Simulation summary

When Nb on Zr's site next to interstitial F in monoclinic ZrO2 (P21/c) (charge +1, spin 1/2, about C1 symmetry, nucleus: Zr with 7 O at 2.05 to 2.28 Å, 4.27 Å from the atom with the most spin) is calculated with HSE06 (remark: a lower, rearranged state exists; the isotropic part lacks core polarization), the axial hyperfine parameter b of ⁹¹Zr (defined by A∥ = a + 2b) is -2.55 MHz. We ran HSE06 on a defect pair of a Zr atom occupying a Hf lattice site and a C atom occupying an O lattice site in m-hafnium(IV) oxide (charge -1, spin 1/2, on the O site with 4 Hf at a mean 2.20 Å, about C1 symmetry, nucleus: Zr with 6 O at 2.06 to 2.30 Å and 1 C at 2.18 Å, part of the defect, 2.18 Å from the atom with the most spin) (remark: this charge is never the stable one; the isotropic part lacks core polarization) and found that its axial hyperfine parameter b of ⁹¹Zr (defined by A∥ = a + 2b) is -8.42 MHz. When a defect pair of an O interstitial and a Zr atom occupying a Ga lattice site in β-gallium sesquioxide (C2/m, monoclinic) (charge 0, spin 1/2, on the Ga site with 6 O at a mean 2.00 Å, about C1 symmetry, nucleus: Zr with 7 O at 2.05 to 2.24 Å, part of the defect, 2.08 Å from the atom with the most spin) is calculated with PBEsol on HSE06 geometries (remark: this charge is never the stable one; the isotropic part lacks core polarization), the axial hyperfine parameter b of ⁹¹Zr (defined by A∥ = a + 2b) is -0.80 MHz. When a defect pair of an Y atom occupying a Zr lattice site and a La atom occupying a Hf lattice site in hafnium zirconate (Pc, monoclinic) (polar orthorhombic phase, Hf and Zr in alternate (001) planes, charge -1, spin 1/2, about C1 symmetry, nucleus: Zr with 7 O at 2.04 to 2.22 Å, 3.19 Å from the atom with the most spin) is calculated with HSE06 (remark: this charge is never the stable one; the defect's images may have set the spin's place; the isotropic part lacks core polarization), the axial hyperfine parameter b of ⁹¹Zr (defined by A∥ = a + 2b) is -0.34 MHz. We ran r²SCAN on HSE06 geometries on a defect pair of the O vacancy and an Al atom occupying a Si lattice site in zircon (ZrSiO4) (charge +2, spin 1/2, about C1 symmetry, nucleus: Zr with 8 O at 2.11 to 2.31 Å, 2.18 Å from the atom with the most spin) (remark: the isotropic part lacks core polarization; in a test radical the isotropic part was over 25% off the all-electron value) and found that its axial hyperfine parameter b of ⁹¹Zr (defined by A∥ = a + 2b) is -0.82 MHz. When B on Si's site next to Zr on Si's site in α-quartz SiO2 (P3221) (charge 0, spin 1/2, about C1 symmetry, nucleus: Zr with 5 O at 1.91 to 2.84 Å, part of the defect, 2.06 Å from the atom with the most spin) is calculated with HSE06 (remark: the isotropic part lacks core polarization), the axial hyperfine parameter b of ⁹¹Zr (defined by A∥ = a + 2b) is -5.16 MHz.